With HSE06@PBE, we obtain for ordered Mg0.5Cd0.5SnO3 [R3, #146] (+2% biaxial strain in the (0001) plane, other dimensions held) a theoretical band gap of 2.8 eV. In experiments on NiF2 (P42/mnm), the band gap is 9.0 eV. Calculations on rutile NiF2 [P42/mnm] with HSE yield a theoretical band gap of 6.0 eV.